Computed values

We ran DD-RSH-CAM on CdPb5S6 (space group C2/m) and found that its theoretical band gap is 1.21 eV.
We ran DFT-HSE06 on As substituting for P (As_P) (next to 3 Cu and 6 Mn) in La2Cu9Mn3P7 (space group P-6, No. 174) (1 in 14) (remark: not the ground state) and found that its total magnetization of the cell is 29.53 Bohr magnetons and its largest on-site spin moment is 4.361 Bohr magnetons.
We ran vdW-DF3-opt1 on W substituting for Zr (W_Zr) in zirconium monosulfide (space group P4/nmm, No. 129) (12.5% W) and found that its N(E) within ~0.4 eV of E_F is 0.460 states/eV per atom.
We ran PBEsol+SOC on Mn substituting for Al (Mn_Al) in cubic double perovskite strontium aluminum tantalate (1 in 4) (remark: doubtful) and found that its total magnetization of the cell is 3.987 Bohr magnetons and its largest on-site spin moment is 3.513 Bohr magnetons.